DFT results

* fluorinated (-111) facet of m-HfO₂ (θ_F = 18.3 nm⁻²), surface Hf atom (bonded to 3 O and 4 F, and to F of the adsorbate; 2.2 Å below the adsorbate-free surface's top heavy atom) beside intact adsorbed WF6, adsorbed at a surface density of 0.76 × 10¹⁴ per cm²: HSE06 ΔSCF on r2SCAN+rVV10 geometries (remark: its lab check passed, but had no case like this; the surface is metastable, as it has a lower form; a bond of the surface opens; less sure for a transition metal in a compound) Hf 4f7/2 binding energy shift relative to the substrate peak 1.13 eV